DFT results

Q: What does r2SCAN+rVV10 give for ordered Sc0.5Al0.5N (space group #141) (ε_biax = -1.5% in the (110) plane)?
A: The calculated E_gap is 1.23 eV.

Task: estimate the PBEsol result for AlB2N3 (space group #186) (ε_biax = -0.5% in the (0001) plane).
Answer: calculated E_gap 3.53 eV

Task: estimate the HSE06 result for calcium indium nitride (CaInN) (space group #129).
Answer: calculated E_gap 0.00 eV

Q: What does r2SCAN give for scandium carbide (Sc3C) (space group #167) (keeping the Sc3O lattice)?
A: The calculated E_gap is 0.00 eV.